First-principles data

Task: estimate the ωB97M-V/SMD//B3LYP-D4 with no outer waters result for [AuCl(OH)]⁻ in aqueous solution (linearly coordinated, singlet spin state).
Answer: gold–chlorine Wiberg bond order (WBO) 0.44 and Au–OH Wiberg bond index 0.41

Q: What does PBEsol on rescaled r2SCAN geometries give for a free-standing 0.69 nm thick (111) film of Al [Fm-3m] (3 atomic layers, with 7.3 O atoms/nm² adsorbed in an ordered layer on the top face, 300 K, current along [10-1]) (remark: not checked against measurements)?
A: The ballistic conductance normalised to width is 6.01 G₀/nm, the Sharvin conductance per unit cross section G_Sh/A is 0.669 ×10¹⁵ S/m², the ballistic conductance per unit area normalised by its bulk value is 0.460, the σ/σ_bulk (same constant τ) is 0.258 and the ballistic conductance normalised by that of the bare film for the same transport direction is 0.543.

Q: What does r2SCAN+rVV10 give for a free-standing porous h-BN monolayer (one six-atom ring missing, 6 edge atoms capped with one H each) interacting with a single HF molecule (saddle-point configuration for penetration)?
A: The shortest contact distance d_min from F in the molecule to H in the sheet is 1.92 Å, the F-H bond length in the molecule is 0.964 Å, the pore expansion (mean in-plane displacement of the nearest atoms away from the guest) is 0.14 Å, the greatest distance by which a membrane atom is displaced is 1.29 Å, the ΔE_def of the membrane is 0.51 eV and the total spin moment M_s is 0.00 Bohr magnetons.

Task: estimate the r2SCAN-D4/SMD//B3LYP-D4 result for the aqueous cleavage of the Si-Si bond of SiH(SiH3)(OH)-SiH3 (a cluster model of silicon) by HF (3 further explicit waters, etchant at 1 mol/L, associative path) (remark: this method missed its lab check).
Answer: Gibbs free energy of the reactant complex relative to the separated reactants at 25 °C 17.8 kJ/mol, Gibbs free energy of the intermediate (adduct) relative to the separated reactants at 25 °C 55.6 kJ/mol, Gibbs free energy of TS2 (Si–Si cleavage with 2 H transfers) relative to the separated reactants at 25 °C 86.8 kJ/mol and ΔG(separated reactants → product complex) at 25 °C -85.5 kJ/mol

Task: estimate the rev-vdW-DF2 result for SiMe3(OH) adsorbed on bare cubic TaN(100), distorted (intact molecule, surface coverage 0.65 nm^-2) (remark: the same calculation in r2SCAN+rVV10 missed its lab check; the thin slab distorts; the surface is metastable, as it has a lower form; at best metastable, as a reacted form is lower in r2SCAN+rVV10).
Answer: adsorption energy, defined as E(adsorbate/surface) − E(surface) − E(free adsorbate) -1.22 eV

Task: estimate the r2SCAN result for interstitial Au in CuAu-ordered GaAlAs2 [P-4m2] (an ordered alloy).
Answer: Bader charge of the Au atom in charge state +1 -0.48 e and Bader charge of the Au atom in charge state -1 -0.37 e

Task: estimate the r2SCAN on r2SCAN+rVV10 geometries result for a surface O atom (bonded to 3 Hf; 3.9 Å below the adsorbate-free surface's top heavy atom) beside intact adsorbed Hf(NMe2)4 on am-HfO2 with a surface OH concentration of 6.7 per nm² (surface coverage 0.84 nm⁻²) (remark: one small patch, and a learned potential made the glass; at best metastable, as a reacted form is lower; a bond of the surface opens).
Answer: Bader charge on O in the ground state -1.27 e and QTAIM charge of O in the presence of the core hole, including the hole's charge -0.78 e

Task: estimate the LAK on r2SCAN geometries result for an O atom (bonded to 3 Ga; 2.91 Å from the defect) at interstitial H (charge +1; as a hydroxyl; nearest metals Ga at 2.5 Å, Ga at 2.7 Å, Ga at 2.8 Å, Ga at 2.8 Å and Ga at 2.8 Å) in amorphous Ga2O3 (a-Ga2O3) (remark: such values missed their lab check; a learned potential made the glass).
Answer: ¹⁷O quadrupolar coupling constant C_Q 4.56 MHz

Task: estimate the LDA result for polar orthorhombic (Pca21) ZrO2 with N on 1.56% of the anion sites and F on 1.56% of the anion sites (σ = 0, Zr32O62NF supercell) (remark: not checked against measurements).
Answer: calculated band gap (counting any defect levels) 3.67 eV

Q: What does DD-r2SCAN give for Si-site Tc in 4H-SiC (at a hexagonal (h) Si lattice site, total spin moment 1 μB in the 0 charge state and 0 μB in the -1 charge state) (remark: such barriers missed their lab check, and real ones can be far lower)?
A: The classical electron trapping barrier from configuration-coordinate potential energy curves, defect charge 0 before capture is 0.52 eV and the activation barrier for capture of an electron at charge 0, Marcus model is 0.45 eV.

Task: estimate the r2SCAN+rVV10 result for a single Ru adatom on monolayer WS2 (remark: this method missed its lab check on metal adatoms).
Answer: energy of adsorption from the free atom (negative for stable adsorption) -2.520 eV

Q: What does B2GP-PLYP-D3(BJ)//ωB97X-D3(BJ) give for the gas-phase ion-pair formation e⁻ + Sn(CH2Ph)Cl3 → Sn(CH2Ph)Cl2⁺ + Cl⁻ + e⁻ (remark: not checked against measurements)?
A: The thermodynamic threshold (T = 0 K) is 7.52 eV.

Q: What does PBEsol ΔSCF on r2SCAN+rVV10 geometries give for a Cl atom (bonded to Mo, and to 3 Co of the surface; one of 2 alike) of intact adsorbed MoCl5 on pristine Co(0001) (surface coverage 1.19 nm⁻²) (remark: not checked against measurements; at best metastable, as a reacted form is lower)?
A: The Cl 2p3/2 binding energy shift relative to Cl bonded to H in gas-phase HCl (work function of the adsorbate-free surface added) is -3.26 eV.

Q: What does r2SCAN give for interstitial H in Pd [Fm-3m] (most stable site without zero-point energy, H next to 4 Pd) (remark: run without spin, though r2SCAN would give the crystal moments)?
A: The H Bader charge is -0.06 e and the QTAIM atomic basin volume of H is 2.4 Å^3.

Task: estimate the PBEsol result for the band of the Ge-Si stretch of SiH2 bonded to Ge and Si (mixed with the motion of the slab's own bonds; one mode per cell) at the reacting site after the step Si2H6(g) → Si2H5* + H* (at the two atoms of one dimer (bare Si and bare Ge)) on clean Si(001)-2×1 (2.4 nm² cell) (remark: not checked against measurements; the product may have lower forms).
Answer: absolute IR intensity A per cell (E-field perpendicular to the surface) 0.1 km/mol

Task: estimate the HSE06 result for an O vacancy in α-quartz SiO2 [P3_221, trigonal] (charge -1, spin 1/2, about C1 symmetry, nucleus: O with 2 Si at 1.58 to 1.70 Å, 1.7 Å from the atom with the most spin) (remark: a lower, rearranged state exists).
Answer: ¹⁷O principal hyperfine coupling constant (smallest in magnitude) -99.1 MHz, oxygen-17 hyperfine interaction tensor eigenvalue with the middle absolute value -101 MHz, ¹⁷O A-tensor eigenvalue of largest magnitude -128 MHz and core contribution to the ¹⁷O Fermi contact term 5.60 MHz

Q: What does r2SCAN give for an O atom (bonded to 1 In and 2 Ga; 2.37 Å from the defect) at an O vacancy holding two H (charge +2; as one H on metal and a hydroxyl; the missing O was bonded to 2 In and 1 Ga; nearest metals Ga at 1.8 Å, In at 2.1 Å, In at 3.0 Å, Ga at 3.7 Å and Ga at 3.7 Å) in amorphous InGaZnO4 (a-InGaZnO4) (remark: such values missed their lab check; a learned potential made the glass)?
A: The ¹⁷O quadrupolar coupling constant C_Q is 5.71 MHz and the EFG asymmetry parameter η is 0.14.

Q: What does r2SCAN+rVV10 give for polar orthorhombic (Pca21) ZrO2 with La on 6.25% of the cation sites and compensating vacancies on 1.56% of the O sites (relaxed lattice parameters and positions (zero stress), one Zr30La2O63 SQS, no configurational averaging)?
A: The ρ is 6.039 g/cm³ and the effective phonon frequency of the polar modes is 292 cm^-1.

Task: estimate the B2GP-PLYP-D3(BJ)//ωB97X-D3(BJ) result for dissociative electron attachment to gas-phase PtBr(CO) yielding Br⁻ and Pt(CO) (remark: not checked against measurements; includes a large, rough spin-orbit shift).
Answer: thermodynamic threshold (T = 0 K) -0.73 eV

Task: estimate the LDA result for a 5-layer stack of WSe2 in AbA BcB AbA BcB CbC stacking (stacking order: bottom → top, anions: uppercase) (remark: not checked against measurements).
Answer: unit-cell parameter frozen at the single-layer value 3.252 Å, change in electrostatic potential from the bottom vacuum to the top vacuum -66.4 mV and vertical 2D polarization (up is positive) -0.588 pC/m

Task: estimate the ωB97M-V/SMD//B3LYP-D4 with no outer waters result for aqueous [Pt(C2H3N3)(OH)(H2O)2]⁺ (square planar, singlet, ligand bound by 1 ring N, protonated at ring N; ligand, in any protonation state: 1,2,4-triazole).
Answer: IAO partial charge of Pt 0.86 e, intrinsic atomic orbital charge on the 1,2,4-triazole ligand 0.31 e, average IAO charge per water ligand 0.20 e, intrinsic atomic orbital (IAO) charge of the hydroxo ligand -0.57 e and max q_IAO(H) 0.449 e

Task: estimate the r2SCAN result for substitutional Zr on the Ti site in amorphous TiN (averaged over sites) (remark: not checked against measurements; a learned potential made the glass).
Answer: substitutional formation energy referenced to bulk Zr and bulk Ti 0.00 eV

Q: What does ωB97M-V//ωB97X-D3(BJ) give for the gas-phase dissociative ionization e⁻ + GeMe(OMe) → Ge(OMe) + CH3⁺ + 2 e⁻ (remark: not checked against measurements)?
A: The thermodynamic threshold (T = 0 K) is 12.54 eV.

Q: What does LC-ωPBE-D3(BJ)/SMD//B3LYP-D4 with no outer waters give for [VOF4(H2O)]⁻ + HF = [VF5(OH)]⁻ + H2O (aqueous) (remark: not checked against measurements, and ωB97M-V/SMD's mean absolute error on binding constants is 8.1 log units)?
A: The common logarithm of the reaction equilibrium constant at 25 °C is -17.7.

Q: What does r2SCAN on r2SCAN+rVV10 geometries give for a surface Ru atom (bonded to H and 9 Ru, and to S of the adsorbate; 0.1 Å above the adsorbate-free surface's top heavy atom; one of 2 alike) beside reacted H2S (split into S (on Ru) and 2 × H (on Ru)) on pristine Ru(0001) (surface coverage 0.99 nm⁻²) (remark: other products may be lower)?
A: The Bader charge on Ru in the ground state is 0.14 e and the QTAIM charge of Ru in the presence of the core hole, including the hole's charge is -0.18 e.

Q: What does ωB97M-V//PBE0-D3(BJ) give for the gas-phase reaction BMe2(OCH2CF3) → BMe2 + OCH2CF3 (remark: not checked against measurements)?
A: The reaction enthalpy for bond cleavage at 298 K is 578.1 kJ/mol, the Δ_rG (298 K, 1 bar) is 520 kJ/mol, the Δ_rG (500 K, 1 bar) is 478 kJ/mol and the Δ_rG (700 K, 1 bar) is 436 kJ/mol.

Task: estimate the r2SCAN+rVV10 result for an M-phase (P21/c) ZrO2 (001) film with 2 layers of metal ions and vacuum on both sides (clean surface) (remark: this method missed its lab check; it may have no barrier to the lower form; only metastable).
Answer: percent change in the distance between cation planes 1 and 2 with respect to the bulk (counting inward from each surface and averaging the two) 0.7 %

Q: What does G0W0 from r2SCAN + r2SCAN relaxation energies give for an interstitial Ru atom in tetragonal PbTiO3 [P4mm, tetragonal] (remark: a lower state may be missing; less sure for a partly filled d or f shell; the host's gap is unsure; not converged with the cell's size; not checked against measurements)?
A: The (2+/1+) defect level above the top of the valence band is 1.49 eV and the (1+/0) defect level above the top of the valence band is 1.70 eV.

Task: estimate the transition-state theory on optB88-vdW//r2SCAN+rVV10 result for the reaction O-H* + Mo(NtBu)2(NMe2)2 → O-Mo(NtBu)2(NMe2)* + HNMe2 (Mo(NtBu)2(NMe2)2 = bis(tert-butylimido)bis(dimethylamido)molybdenum) at a full inhibitor layer of bis(dimethylamino)dimethylsilane (bound by SiMe2(NMe2)2 + H* → SiC4H12N* + C2H7N; 1.8 per nm²), less one molecule per cell, on amorphous Al2O3 film surface with an areal OH density of 7.2/nm² (1.11 nm² supercell, gas pressure 10 Pa) (remark: not checked against measurements; from a constrained structure, not a true saddle; one patch of a glass that a learned potential made; the slab has a lower form; the top may be a constrained point on the way into the layer; with estimated vibrations).
Answer: log10 of the backward rate constant (s⁻¹) at 250 °C 6.7 and log10 of the reactive sticking probability at 250 °C -1.4

Q: What does ωB97M-V without VV10//ωB97X-D3(BJ) give for gaseous SiH2(nBu) (name: butyldihydridosilicon)?
A: The net dipole moment is 1.07 D.

Q: What does r2SCAN+rVV10 give for one HF molecule in Si30C10O55H30 model of organosilicate glass (SiCOH) with a methyl-to-silicon ratio of 1:3 (remark: not checked against measurements; the glass is a bond-switching model; in some cells a lower path may be missing, or the gas only turns or shifts at the saddle)?
A: The energy barrier for permeation from the gas phase to the highest saddle point on the most favourable path through the glass, median across 5 simulation cells is -0.24 eV, the permeation barrier including zero-point energy, from the gas phase to the top of the easiest path through the glass (median over 5 cells) is -0.20 eV, the median E_a for diffusion (highest transition state on the easiest route through the glass vs. the most stable site, n = 5 cells) is 0.37 eV and the diffusion barrier including zero-point energy, from the lowest-energy site to the top of the easiest path through the glass (median over 5 cells) is 0.33 eV.

Task: estimate the r2SCAN result for an O atom (bonded to 2 In and 1 Ga; 3.16 Å from the defect) (the lower in coupling of 2 such) at interstitial H (charge +1; as a hydroxyl; nearest metals In at 2.7 Å, In at 2.8 Å, In at 2.9 Å, In at 2.9 Å and In at 3.0 Å) in amorphous phase of In-Ga-Zn-O with 2:3:1 cation stoichiometry (remark: such values missed their lab check; a learned potential made the glass).
Answer: ¹⁷O quadrupolar coupling constant C_Q 5.41 MHz and EFG asymmetry parameter η 0.35